DFT results

## osmium zinc hydride (OsZn₂H₆) (space group P2₁/c, #14), interstitial H
the study of a defect (r2SCAN, against HSE06's band edges) results
defect's formation energy in mid-gap, under the growth that favours it: 0.31 eV

## NiSbSe(100) surface (space group P2₁3, #198), NSP calculation
r2SCAN+rVV10 results
work function: 4.78 eV

## TiTeSe (space group C2/m, #12)
r2SCAN+D4 results
volume: 25.2 Å³/atom

## yttrium indium fluoride (YInF₆) (space group Amm2, #38)
HSE06 results
calculated least direct gap: 6.44 eV

## barium in Ga₂₄In₁₂N₃₆ of thickness 10 nm
VASP (HSE06 on PBE+U geometries) results
level above the valence edge: 1.067 eV
barrier to electron capture: 0.125 eV
log10 of the SRH lifetime: -8.42 s
internal quantum efficiency at 1000 A/cm²: 29.5 %

## InSbO4 (space group P21/c), (11-1) surface
band alignment in G0W0 (on r2SCAN's bands) results
ionisation energy by G0W0: 9.26 eV
electron affinity by G0W0 at the most stable face: 6.03 eV

## sulvanite-type Cu₃TaS₄ (space group P4̄3m, #215), neutral vacancy on the S sublattice, S-rich conditions
r2SCAN+rVV10 results
defect formation energy: 4.15 eV

## Lu-Ta-Os compound LuTaOs₂ (space group Fm3̄m, #225)
r2SCAN results
net moment: 0.00 μB/atom

## sulvanite-type Cu₃VTe₄
the study of doping limits (r2SCAN+rVV10, against HSE06's band edges) results
n-type doping limit below the conduction-band bottom: -0.16 eV
p-type doping limit above the valence-band top: -0.19 eV

## thallium indium chloride (TlInCl₆) (space group C2, #5)
HSE06 results
calculated band gap: 3.61 eV

## MgCu2-type HoAl₂
r2SCAN results
density: 6.12 g/cm³
energy above competing phases: -93 meV/atom
states at Fermi level: 0.65 per eV per atom
lab value: density 6.095 g/cm³ (X-ray density)

## Ac-Cu-Zn compound AcCu₃Zn₂ (space group P6/mmm, #191), (101̄0) slab
r2SCAN results
surface energy: 1.01 J/m2

## orthorhombic Bi2Se3 (space group Pnma)
r2SCAN+rVV10 results
energy of formation: -0.43 eV/atom
lab value: Bi2Se3 (R-3m): formation enthalpy -140.2 kJ/mol

## lanthanum rhodium germanide (LaRhGe) (space group Pnma, #62)
a learned potential, on a structure that the potential relaxed and DFT didn't results
volume by a learned potential, on a structure that it relaxed and DFT didn't: 20.36 Å³ per atom
formation energy by a learned potential, on a structure that it relaxed and DFT didn't: -0.902 eV per atom
energy above rivals by a learned potential, on a structure that it relaxed and DFT didn't: 30 meV per atom

## hafnon (HfSiO₄)
r2SCAN+rVV10 results
energy of formation: -3.51 eV/atom
lab value: formation enthalpy -2050.6 kJ/mol, or -3.5422 eV/atom (hafnon (zircon structure), 298 K, drop solution calorimetry)

## rhodium copper arsenide (RhCuAs) (space group P4/nmm, #129)
r2SCAN results
density: 9.57 g/cm³
cohesive energy: 4.24 eV/atom
states at Fermi level: 0.472 per eV per atom

## Al-doped 4H-SiC (10^20 cm⁻³) grown at 2175 °C with an anion share of 1
Our DFT code (r2SCAN) results
log10 of the holes per cm³: 19.40
log10 of the compensating charge per cm³: 15.14
supersaturation: -0.661 eV

## GaSb with an AlSb content of 40% and beryllium doping of 10^19.65 cm⁻³, for a growth temperature of 520 °C and an anion share of 0.6
Our DFT code (r2SCAN) results
log10 of the holes per cm³: 19.65
acceptor level: 0.0177 eV
log10 of the compensating charge per cm³: 12.1
log10 of the solubility per cm³: 19.97
supersaturation: -0.127 eV

## cubic BN, doped with 10^18.5 cm⁻³ Be, grown at 1600 °C with anion share 1 and 10^0 bar of hydrogen
Our DFT code (r2SCAN) results
remark: hydrogen from H2 or its compound with the anion, whichever gives it the lower chemical potential; an upper limit
log10 of the compensating charge per cm³: 12

## Cs₃As₂Cl₉ (space group R3m, #160), S substituting for Cl
the study of a defect (r2SCAN+rVV10, against HSE06's band edges) results
defect's formation energy in mid-gap, under the growth that favours it: 0.16 eV

## NbVO2F6 (space group Amm2)
r2SCAN+rVV10 results
density: 3.89 g/cm³
energy above competing phases: 9 meV/atom
cohesive energy: 5.35 eV/atom

## BaIr₂SiP (space group I4mm, #107)
r2SCAN results
density: 9.36 g/cm³
cohesive energy: 5.83 eV/atom
states at Fermi level: 0.34 per eV per atom

## Si: the Si(001) surface with 2 As, 1 P and 1 H added, structure ad9586
Our DFT code (PBEsol) results
energy from the start: -3.17 eV

## Mg₃Te₂I₂ (space group P4̄m2, #115)
HSE06 results
calculated band gap: 3.80 eV

## Ca-Pr-Mg compound CaPrMg₄ (space group P4/nmm, #129)
r2SCAN results
energy of formation: -0.10 eV/atom

## Co2Ga3 (space group P-3m1)
r2SCAN results
remark: the magnetic order is undecided
net moment: 0.26 μB/atom

## NpOS (space group P4/nmm), face: (0 0 1)
r2SCAN results
mean surface energy of the equilibrium shape: 0.95 J/m²
share of the equilibrium shape on its main form of face: 34 %
flatness of the equilibrium shape: 1.46
elongation of the equilibrium shape: 1
sphericity of the equilibrium shape: 0.91
formation energy of a 5 nm particle: -2.720 eV per atom

## Th₃N₂Te₂F₂ (space group P3̄m1, #164)
r2SCAN results
energy of formation: -2.49 eV/atom

## Th-Ni compound ThNi₂ (space group P4/nmm, #129)
PBE results
energy of formation: -0.41 eV/atom

## rhodium indium germanide (Rh₃In₃Ge₄) (space group Im3̄m, #229)
r2SCAN results
energy of formation: -0.40 eV/atom

## AlSb containing 10^19.88 Cd atoms/cm³, grown at 700 °C and anion richness 0.9 (0 = anion-poor, 1 = anion-rich)
VASP (PBEsol with hybrid band edges) results
log10 of the holes per cm³: 19.59
log10 of the compensating charge per cm³: 19.11
supersaturation: 0.138 eV

## threefold vacancy beside Sn in polar HfO2 at Δμ(O) = −2 eV
Our DFT code (r2SCAN, Freysoldt) results
depth of the first electron: 2.98 eV
optical depth of the first electron: 4.36 eV
binding energy: 0.151 eV